- Au5Ag2 [C2/c], (110) surface, 9.3 Å film: HSE06 WF 4.88 eV
- ScZr₂N₃, film with its surfaces parallel to the (101̄0) planes, about 11 Å thick ({211} on the underlying cubic axes), with P for the outermost N: r2SCAN WF 4.18 eV
- SrIrSi [No. 129], (1 0 0) surface plane, 12.2 Å film: HSE06 WF 3.20 eV
- HP-LaPdSn, (101̄0) surface plane, 13.1 Å film: HSE06 WF 2.70 eV
- Cr₂Pd₂C [No. 166], (101̄1) surface plane, 7.2 Å film: r2SCAN+rVV10 (remark: doubtful: the run may have ended in a false, metastable or unconverged electronic or spin state) WF 4.58 eV
- Ir₂Zn₂B [No. 127], (1 0 0) surface plane, 5.7 Å film: r2SCAN+SOC WF 4.49 eV
- CaMg5Sn6, (010) film, about 14 Å thick ({110} on the underlying tetragonal axes), with Ag for the outermost Mg: TM (remark: doubtful) WF 4.27 eV
- VPd [No. 62], (1 1 0) surface plane, 9.8 Å film: PBEsol (remark: doubtful) WF 4.31 eV
- Co5Ni2, (001) film, about 11 Å thick ({210} on the underlying cubic axes), with Ru for the outermost Co: PBEsol WF 4.37 eV
- HfPtPd₂ [No. 63], (0 0 1) surface plane, 6.9 Å film: r2SCAN+SOC WF 5.03 eV
- LaSc2Ga4 [Immm], (100) surface, 8.1 Å film: PBEsol WF 3.75 eV
- Sr₄Ca₃, film with its surfaces parallel to the (110) planes, about 10 Å thick ({110} on the underlying cubic axes), with Sc for the outermost Ca: PBEsol WF 2.63 eV
- Ta8Rh [I4/mmm], (110) surface, 13.6 Å film: HSE06 WF 4.93 eV
- TiCoAl [No. 63], (0 0 1) surface plane, 4.0 Å film: PBEsol WF 4.18 eV
- BaPd₂GaSb [No. 129], (1 0 0) surface plane, 6.9 Å film: PBEsol WF 3.49 eV
- SrAu4ZnIn, (100) film, about 7 Å thick: HISS WF 4.30 eV
- ZrRuAl [No. 63], (1 0 0) surface plane, 8.2 Å film: optB88-vdW WF 4.08 eV
- Ca3MgAg2 [P4/mmm], (101) surface, 10.4 Å film: PBEsol WF 3.26 eV
- Nb₆Mo₅Pt [No. 71], (0 0 1) surface plane, 13.5 Å film: HSE12 WF 4.64 eV
- Pd₃Au₃Cu₂ [No. 71], (1 0 0) surface plane, 3.9 Å film: PBEsol WF 5.16 eV
- Zr₂Al₃ [No. 43], (1 0 0) surface plane, 9.6 Å film: N12 WF 3.66 eV
- V2S3 [R-3c], (10-11) surface, 9.3 Å film: PBEsol WF 5.26 eV
- Y₃ScIn₄ [No. 123], (1 1 0) surface plane, 7.7 Å film: r2SCAN WF 3.79 eV
- RhCu₅ [No. 65], (1 0 0) surface plane, 7.3 Å film: HISS WF 4.58 eV